Calculated properties

At the r2SCAN level, HfP₂O₆ in Pa3̄ shows a net spin moment of 0.0 μB/atom.
At the r2SCAN level, AlNa₂K₃Ge₂S₈ in P1̄ shows a net spin moment of 0.0 μB/atom.
At the Boltzmann equation in r2SCAN level, PtMgO₃ in R3c (temperature: 500, grain: 100) shows a lattice thermal conductivity (κ_xx + κ_yy + κ_zz)/3 at 500 K (r2SCAN, BTE) of 20.13 W m⁻¹ K⁻¹, a lattice thermal conductivity along the least conductive direction at 500 K (BTE, r2SCAN) of 18.65 W m⁻¹ K⁻¹, a max-to-min anisotropy ratio of the phonon thermal conductivity at 500 K from r²SCAN BTE calculations of 1.24, a mean relative spectral width of the phonon modes at 500 K from Boltzmann transport theory at the r²SCAN level of 1.09 %, a Wigner coherence term as a fraction of the total lattice thermal conductivity at 500 K (r2SCAN, Boltzmann transport) of 1.55 % and an average lattice thermal conductivity at 500 K for a grain size of 100 nm (BTE, r2SCAN) of 11.34 W m⁻¹ K⁻¹.
According to r2SCAN, K4ZnGa12Sb4P6 in I-43m (temperature: 300) has a lattice thermal conductivity along the most conductive direction at 300 K (BTE, r2SCAN) of 1.90 W m⁻¹ K⁻¹, a four-phonon contribution to the total scattering rate of heat-carrying phonons at 300 K (BTE, r2SCAN) of 10.6 %, a phonon mean free path at which the normalized cumulative κ_L reaches 0.5 (BTE with r2SCAN, T = 300 K) of 59.8 nm, a lattice thermal conductivity along the a axis at 300 K from the Boltzmann transport equation with r2SCAN of 1.90 W m⁻¹ K⁻¹, a component of the lattice thermal conductivity tensor along b at 300 K (DFT-r2SCAN, BTE) of 1.90 W m⁻¹ K⁻¹ and a lattice contribution to the c-axis thermal conductivity at 300 K from Boltzmann transport theory at the r2SCAN level of 1.90 W m⁻¹ K⁻¹.